a regular In-O bond near the interface of amorphous Al2O3 on amorphous In3GaZn2O8, 3.3 Å into the amorphous In3GaZn2O8 from interface 2, total charge 0, reaction: In-O + H2O → In-OH + H-O | HSE06 + transition-state theory with a kT/h prefactor (remark: one path at one site in one model; an end point may not be fully relaxed; not checked against measurements) | log10 of the zero-point-corrected forward rate per second (at 125 °C) 9.7 | log10 of the zero-point-corrected forward rate per second (at 400 °C) 11.2 | log10 of the zero-point-corrected reverse rate per second (at 125 °C) 5.3 | log10 of the zero-point-corrected reverse rate per second (at 400 °C) 8.6
F in place of one Al atom 4.2 Å below the Al/Ru-terminated RuAl(110) surface | rev-vdW-DF2 | height of F above the clean surface's top atoms -4.20 Å | displacement of F from the lattice site 0.53 Å | distance from F to the nearest Ru 2.25 Å | distance from F to the nearest Al 2.58 Å | Bader charge of F -0.66 e | largest displacement of a host atom 0.12 Å
gas-phase EI fragmentation pathway BBrI2 + e⁻ → BI2 + Br⁺ + 2e⁻ | CCSD(T)//ωB97X-D3(BJ) (remark: not checked against measurements) | thermochemical threshold energy at 0 K 15.76 eV
clean Ru(0001) compared with amorphous SiO2 with an OH density of 4.1 nm⁻², initial uptake of MoCl5 after the inhibitor 3-hexyne (100 Pa; a layer with a one-molecule gap in each cell wherever it stays), under 10 Pa of precursor | transition-state theory on r2SCAN+rVV10 (no better than guessing on published processes) (remark: this method missed its lab check on sticking probabilities; first steps on ideal surfaces, not a film's selectivity; one patch of a glass that a learned potential made; the slab has a lower form; this approach missed its lab check on selectivity; uptake on Ru(0001) may be too high; uptake on SiO2 may be too low) | log10 of the uptake rate on Ru(0001) over that on SiO2 (250 °C) 1.0 | log10 of the uptake rate on Ru(0001) over that on SiO2 (400 °C) 1.8 | log10 of the uptake rate on Ru(0001) over that on SiO2 (550 °C) 2.2